{"formula": "amorphous Ga-Zn-O with Ga:Zn = 5:1", "case": "O atom (bonded to 2 Ga and 1 Zn; 3.81 Å from the defect) at two interstitial H from a split H2 (charge 0; as one H on metal and a hydroxyl; the metals nearest to either H are Ga at 1.6 Å, Ga at 2.4 Å, Ga at 2.5 Å, Zn at 2.8 Å and Ga at 3.0 Å)", "xc": "r2SCAN", "remark": "not checked against measurements; a learned potential made the glass; with the core hole its sign may differ", "O 1s BE shift (initial state only) vs. mean O BE of the defect-free film [eV]": 0.19, "initial-state chemical shift of the O 1s XPS binding energy from the same atom's defect-free value [eV]": 0.22}
{"formula": "a-InGaZnO (In:Ga:Zn = 1:3:6)", "case": "O atom (bonded to 1 Ga and 3 Zn; 2.70 Å from the defect) at an O vacancy holding one H (charge +1; as H on metal; the missing O was bonded to 1 Ga and 3 Zn; nearest metals Ga at 1.7 Å, Zn at 2.0 Å, Zn at 2.1 Å, Zn at 2.6 Å and Zn at 3.4 Å)", "xc": "r2SCAN", "remark": "not checked against measurements; a learned potential made the glass; without the cell's charged background, about 0.2 eV higher per unit of positive charge; with the core hole its sign may differ", "O 1s BE shift (initial state only) vs. mean O BE of the defect-free film [eV]": 0.53, "initial-state chemical shift of the O 1s XPS binding energy from the same atom's defect-free value [eV]": 0.23}
{"formula": "amorphous Ga-Zn oxide (Ga:Zn = 2:1)", "case": "O atom (bonded to 2 Ga and 1 Zn; 3.67 Å from the defect) at interstitial H (charge -1; as H on metal; nearest metals Ga at 1.5 Å, Ga at 2.6 Å, Ga at 2.8 Å, Ga at 3.1 Å and Zn at 3.1 Å)", "xc": "r2SCAN", "remark": "not checked against measurements; a learned potential made the glass; usually not the lowest form at this charge; includes a lasting rearrangement of the glass; without the cell's charged background, about 0.2 eV higher per unit of positive charge; with the core hole its sign may differ", "O 1s BE shift (initial state only) vs. mean O BE of the defect-free film [eV]": -0.27, "initial-state chemical shift of the O 1s XPS binding energy from the same atom's defect-free value [eV]": -0.03}
{"formula": "amorphous phase of InGaZnO4 (3 K/ps quench)", "case": "O atom (bonded to 2 In and 2 Zn; 3.55 Å from the defect) at an O vacancy holding two H (charge 0; as two H on metals; the missing O was bonded to 2 In and 2 Zn; nearest metals In at 2.0 Å, Zn at 2.0 Å, Zn at 2.2 Å, In at 2.7 Å and Ga at 3.3 Å)", "xc": "r2SCAN", "remark": "not checked against measurements; a learned potential made the glass; with the core hole its sign may differ", "O 1s BE shift (initial state only) vs. mean O BE of the defect-free film [eV]": -0.15, "initial-state chemical shift of the O 1s XPS binding energy from the same atom's defect-free value [eV]": 0.31}
{"formula": "a-InGaZnO (In:Ga:Zn = 1:2:1)", "case": "O atom (bonded to 1 In, 2 Ga and 1 Zn; 3.65 Å from the defect) at an O vacancy (charge +2; the missing O was bonded to 1 In and 2 Zn; nearest metals Zn at 2.0 Å, In at 2.0 Å, Zn at 2.1 Å, Ga at 3.5 Å and In at 3.7 Å)", "xc": "r2SCAN", "remark": "not checked against measurements; a learned potential made the glass; includes a lasting rearrangement of the glass; without the cell's charged background, about 0.2 eV higher per unit of positive charge; with the core hole its sign may differ", "O 1s BE shift (initial state only) vs. mean O BE of the defect-free film [eV]": 0.52, "initial-state chemical shift of the O 1s XPS binding energy from the same atom's defect-free value [eV]": -0.07}
{"formula": "a-InGaZnO (In:Ga:Zn = 1:4:1)", "case": "O atom (bonded to 2 Ga and 2 Zn; 3.78 Å from the defect) at interstitial H (charge +1; as a hydroxyl; nearest metals Ga at 2.3 Å, Zn at 2.4 Å, Zn at 2.4 Å, Ga at 2.7 Å and Ga at 3.0 Å)", "xc": "r2SCAN", "remark": "not checked against measurements; a learned potential made the glass; without the cell's charged background, about 0.2 eV higher per unit of positive charge; with the core hole its sign may differ", "O 1s BE shift (initial state only) vs. mean O BE of the defect-free film [eV]": 0.37, "initial-state chemical shift of the O 1s XPS binding energy from the same atom's defect-free value [eV]": 0.30}
{"formula": "amorphous Ga-Zn-O with Ga:Zn = 1:1", "case": "O atom (bonded to 2 Ga and 1 Zn; 3.84 Å from the defect) at an O vacancy holding one H (charge +1; as H on metal; the missing O was bonded to 1 Ga and 3 Zn; nearest metals Zn at 2.0 Å, Zn at 2.0 Å, Ga at 2.1 Å, Zn at 2.1 Å and Ga at 3.2 Å)", "xc": "r2SCAN", "remark": "not checked against measurements; a learned potential made the glass; without the cell's charged background, about 0.2 eV higher per unit of positive charge; with the core hole its sign may differ", "O 1s BE shift (initial state only) vs. mean O BE of the defect-free film [eV]": 0.20, "initial-state chemical shift of the O 1s XPS binding energy from the same atom's defect-free value [eV]": 0.50}
{"formula": "a-InGaZnO (In:Ga:Zn = 2:3:1)", "case": "O atom (of a hydroxyl; neighbours Ga at 2.18 Å (which has 5 O), In at 2.21 Å (6 O), In at 2.45 Å (4 O); H at 0.971 Å; 0.97 Å from the defect) at interstitial H (charge -1; as a hydroxyl; nearest metals Ga at 2.5 Å, In at 2.7 Å, Ga at 2.9 Å, In at 2.9 Å and Ga at 3.1 Å)", "xc": "r2SCAN", "remark": "not checked against measurements; a learned potential made the glass; metals trap two of the electrons, and in HSE06 such forms are almost never as stable as charge +1; without the cell's charged background, about 0.2 eV higher per unit of positive charge; with the core hole its sign may differ", "O 1s BE shift (initial state only) vs. mean O BE of the defect-free film [eV]": 0.46, "initial-state chemical shift of the O 1s XPS binding energy from the same atom's defect-free value [eV]": 0.38}
{"formula": "amorphous In-Ga-O with In:Ga = 2:1", "case": "O atom (bonded to 1 In and 2 Ga; 2.71 Å from the defect) at an O vacancy holding one H (charge +1; as H on metal; the missing O was bonded to 1 In and 2 Ga; nearest metals In at 1.6 Å, Ga at 1.9 Å, Ga at 3.2 Å, In at 3.2 Å and Ga at 3.3 Å)", "xc": "r2SCAN", "remark": "not checked against measurements; a learned potential made the glass; includes a lasting rearrangement of the glass; without the cell's charged background, about 0.2 eV higher per unit of positive charge; with the core hole its sign may differ", "O 1s BE shift (initial state only) vs. mean O BE of the defect-free film [eV]": -0.23, "initial-state chemical shift of the O 1s XPS binding energy from the same atom's defect-free value [eV]": -0.49}
{"formula": "amorphous In-Zn-O with In:Zn = 1:1", "case": "O atom (bonded to 1 In and 3 Zn; 3.20 Å from the defect) at an O vacancy holding one H (charge +1; as H on metal; the missing O was bonded to 1 In and 2 Zn; nearest metals Zn at 1.8 Å, In at 2.1 Å, Zn at 2.4 Å, Zn at 3.4 Å and Zn at 3.5 Å)", "xc": "r2SCAN", "remark": "not checked against measurements; a learned potential made the glass; the structure isn't a minimum in HSE06; without the cell's charged background, about 0.2 eV higher per unit of positive charge; with the core hole its sign may differ", "O 1s BE shift (initial state only) vs. mean O BE of the defect-free film [eV]": 0.05, "initial-state chemical shift of the O 1s XPS binding energy from the same atom's defect-free value [eV]": 0.04}
{"formula": "amorphous In-Zn-O with In:Zn = 2:1", "case": "O atom (bonded to 3 In and 1 Zn; 3.42 Å from the defect) at an O vacancy (charge 0; the missing O was bonded to 4 In; nearest metals In at 2.0 Å, In at 2.0 Å, In at 2.5 Å, In at 2.6 Å and In at 3.3 Å)", "xc": "r2SCAN", "remark": "not checked against measurements; a learned potential made the glass; it may ionize in a larger cell; includes a lasting rearrangement of the glass; with the core hole its sign may differ", "O 1s BE shift (initial state only) vs. mean O BE of the defect-free film [eV]": 0.17, "initial-state chemical shift of the O 1s XPS binding energy from the same atom's defect-free value [eV]": 0.20}
{"formula": "a-InGaZnO (In:Ga:Zn = 2:1:2)", "case": "O atom (bonded to 2 In and 2 Zn; 3.34 Å from the defect) at an O vacancy (charge +2; the missing O was bonded to 1 In and 3 Zn; nearest metals Zn at 1.9 Å, Zn at 2.4 Å, Zn at 2.4 Å, In at 2.6 Å and Zn at 3.1 Å)", "xc": "r2SCAN", "remark": "not checked against measurements; a learned potential made the glass; without the cell's charged background, about 0.2 eV higher per unit of positive charge; with the core hole its sign may differ", "O 1s BE shift (initial state only) vs. mean O BE of the defect-free film [eV]": 0.12, "initial-state chemical shift of the O 1s XPS binding energy from the same atom's defect-free value [eV]": 0.22}
{"formula": "amorphous In-Ga oxide (In:Ga = 1:1)", "case": "O atom (bonded to 2 In and 1 Ga; 3.33 Å from the defect) at an O vacancy (charge 0; the missing O was bonded to 1 In and 2 Ga; nearest metals Ga at 1.4 Å, In at 1.9 Å, Ga at 2.2 Å, In at 3.6 Å and Ga at 3.7 Å)", "xc": "r2SCAN", "remark": "not checked against measurements; a learned potential made the glass; with the core hole its sign may differ", "O 1s BE shift (initial state only) vs. mean O BE of the defect-free film [eV]": -0.18, "initial-state chemical shift of the O 1s XPS binding energy from the same atom's defect-free value [eV]": -0.17}
{"formula": "a-InGaZnO (In:Ga:Zn = 3:1:1)", "case": "O atom (bonded to 2 In and 1 Ga; 2.82 Å from the defect) at an O vacancy holding one H (charge -1; as H on metal; the missing O was bonded to 2 In and 2 Zn; nearest metals Zn at 1.9 Å, In at 2.2 Å, In at 2.3 Å, Zn at 2.3 Å and Zn at 3.0 Å)", "xc": "r2SCAN", "remark": "not checked against measurements; a learned potential made the glass; it may ionize in a larger cell; metals trap two of the electrons, and in HSE06 such forms are almost never as stable as charge +1; without the cell's charged background, about 0.2 eV higher per unit of positive charge; with the core hole its sign may differ", "O 1s BE shift (initial state only) vs. mean O BE of the defect-free film [eV]": -0.15, "initial-state chemical shift of the O 1s XPS binding energy from the same atom's defect-free value [eV]": -0.11}
{"formula": "amorphous In-Ga-O with In:Ga = 1:2", "case": "O atom (bonded to 1 In and 2 Ga; 2.23 Å from the defect) at an O vacancy with one H 2.7 Å away (charge -1; as H on metal; the missing O was bonded to 1 In and 2 Ga; the metals nearest to the vacant site are Ga at 0.8 Å, In at 2.3 Å, Ga at 2.8 Å, Ga at 3.2 Å and Ga at 3.5 Å)", "xc": "r2SCAN", "remark": "not checked against measurements; a learned potential made the glass; metals trap two of the electrons, and in HSE06 such forms are almost never as stable as charge +1; without the cell's charged background, about 0.2 eV higher per unit of positive charge; with the core hole its sign may differ", "O 1s BE shift (initial state only) vs. mean O BE of the defect-free film [eV]": -0.24, "initial-state chemical shift of the O 1s XPS binding energy from the same atom's defect-free value [eV]": 0.31}
{"formula": "amorphous In-Ga-O with In:Ga = 1:5", "case": "O atom (bonded to 1 In and 2 Ga; 3.07 Å from the defect) at an O vacancy with two H 4.2 and 7.2 Å away (charge +2; as one H on metal and a hydroxyl; the missing O was bonded to 3 Ga; the metals nearest to the vacant site are Ga at 1.9 Å, Ga at 2.2 Å, Ga at 2.3 Å, Ga at 3.0 Å and Ga at 3.0 Å)", "xc": "r2SCAN", "remark": "not checked against measurements; a learned potential made the glass; without the cell's charged background, about 0.2 eV higher per unit of positive charge; with the core hole its sign may differ", "O 1s BE shift (initial state only) vs. mean O BE of the defect-free film [eV]": 0.28, "initial-state chemical shift of the O 1s XPS binding energy from the same atom's defect-free value [eV]": 0.64}
{"formula": "amorphous In-Zn-O with In:Zn = 1:5", "case": "O atom (bonded to 1 In and 3 Zn; 3.16 Å from the defect) at an O vacancy (charge 0; the missing O was bonded to 1 In and 3 Zn; nearest metals Zn at 1.6 Å, Zn at 2.1 Å, Zn at 2.3 Å, In at 2.6 Å and Zn at 3.3 Å)", "xc": "r2SCAN", "remark": "not checked against measurements; a learned potential made the glass; with the core hole its sign may differ", "O 1s BE shift (initial state only) vs. mean O BE of the defect-free film [eV]": 0.15, "initial-state chemical shift of the O 1s XPS binding energy from the same atom's defect-free value [eV]": 0.18}
{"formula": "amorphous In-Ga-Zn oxide (In:Ga:Zn = 3:1:2)", "case": "O atom (bonded to 3 In and 1 Zn; 3.00 Å from the defect) at interstitial H (charge +1; as a hydroxyl; nearest metals In at 2.5 Å, Ga at 2.5 Å, In at 2.6 Å, In at 2.7 Å and Zn at 2.8 Å)", "xc": "r2SCAN", "remark": "not checked against measurements; a learned potential made the glass; without the cell's charged background, about 0.2 eV higher per unit of positive charge; with the core hole its sign may differ", "O 1s BE shift (initial state only) vs. mean O BE of the defect-free film [eV]": -0.06, "initial-state chemical shift of the O 1s XPS binding energy from the same atom's defect-free value [eV]": -0.05}
{"formula": "amorphous In-Zn-O with In:Zn = 1:3", "case": "O atom (bonded to 4 Zn; 2.99 Å from the defect) at interstitial H (charge +1; as a hydroxyl; nearest metals Zn at 2.3 Å, Zn at 2.5 Å, Zn at 2.5 Å, Zn at 2.5 Å and In at 2.6 Å)", "xc": "r2SCAN", "remark": "not checked against measurements; a learned potential made the glass; without the cell's charged background, about 0.2 eV higher per unit of positive charge; with the core hole its sign may differ", "O 1s BE shift (initial state only) vs. mean O BE of the defect-free film [eV]": 0.30, "initial-state chemical shift of the O 1s XPS binding energy from the same atom's defect-free value [eV]": 0.19}
{"formula": "am-Ga2O3", "case": "O atom (bonded to 3 Ga; 3.09 Å from the defect) (the higher in shift of 2 such) at interstitial H (charge -1; as a hydroxyl; nearest metals Ga at 2.4 Å, Ga at 2.5 Å, Ga at 2.7 Å, Ga at 2.9 Å and Ga at 3.2 Å)", "xc": "r2SCAN", "remark": "not checked against measurements; a learned potential made the glass; metals trap two of the electrons; includes a lasting rearrangement of the glass; without the cell's charged background, about 0.2 eV higher per unit of positive charge; with the core hole its sign may differ", "O 1s BE shift (initial state only) vs. mean O BE of the defect-free film [eV]": 0.49, "initial-state chemical shift of the O 1s XPS binding energy from the same atom's defect-free value [eV]": 0.01}
{"formula": "amorphous In-Zn-O with In:Zn = 5:1", "case": "O atom (bonded to 4 In; 2.86 Å from the defect) at an O vacancy holding two H (charge 0; as two H on metals; the missing O was bonded to 2 In and 1 Zn; nearest metals Zn at 2.0 Å, In at 2.2 Å, In at 2.5 Å, Zn at 2.7 Å and In at 3.5 Å)", "xc": "r2SCAN", "remark": "not checked against measurements; a learned potential made the glass; includes a lasting rearrangement of the glass; with the core hole its sign may differ", "O 1s BE shift (initial state only) vs. mean O BE of the defect-free film [eV]": 0.03, "initial-state chemical shift of the O 1s XPS binding energy from the same atom's defect-free value [eV]": 0.00}
{"formula": "a-InGaZnO (In:Ga:Zn = 1:3:2)", "case": "O atom (bonded to 2 Ga and 1 Zn; 2.91 Å from the defect) at interstitial H (charge +1; as a hydroxyl; nearest metals Ga at 2.4 Å, Zn at 2.6 Å, In at 3.0 Å, Ga at 3.1 Å and Zn at 3.3 Å)", "xc": "r2SCAN", "remark": "not checked against measurements; a learned potential made the glass; without the cell's charged background, about 0.2 eV higher per unit of positive charge; with the core hole its sign may differ", "O 1s BE shift (initial state only) vs. mean O BE of the defect-free film [eV]": -0.36, "initial-state chemical shift of the O 1s XPS binding energy from the same atom's defect-free value [eV]": 0.15}
{"formula": "amorphous In-Ga-O with In:Ga = 3:1", "case": "O atom (bonded to 2 In and 1 Ga; 3.52 Å from the defect) at an O vacancy holding two H (charge +2; as one H on metal and a hydroxyl; the missing O was bonded to 2 In and 2 Ga; nearest metals Ga at 1.8 Å, In at 2.4 Å, Ga at 2.4 Å, In at 2.4 Å and Ga at 3.4 Å)", "xc": "r2SCAN", "remark": "not checked against measurements; a learned potential made the glass; without the cell's charged background, about 0.2 eV higher per unit of positive charge; with the core hole its sign may differ", "O 1s BE shift (initial state only) vs. mean O BE of the defect-free film [eV]": 0.12, "initial-state chemical shift of the O 1s XPS binding energy from the same atom's defect-free value [eV]": 0.20}
{"formula": "amorphous Ga-Zn-O with Ga:Zn = 1:5", "case": "O atom (bonded to 4 Zn; to 5 Zn without the defect; 1.77 Å from the defect) at interstitial H (charge +1; as a hydroxyl; nearest metals Zn at 2.5 Å, Zn at 2.5 Å, Zn at 2.6 Å, Zn at 2.8 Å and Zn at 2.9 Å)", "xc": "r2SCAN", "remark": "not checked against measurements; a learned potential made the glass; includes a lasting rearrangement of the glass; without the cell's charged background, about 0.2 eV higher per unit of positive charge; with the core hole its sign may differ", "O 1s BE shift (initial state only) vs. mean O BE of the defect-free film [eV]": -0.26, "initial-state chemical shift of the O 1s XPS binding energy from the same atom's defect-free value [eV]": 0.23}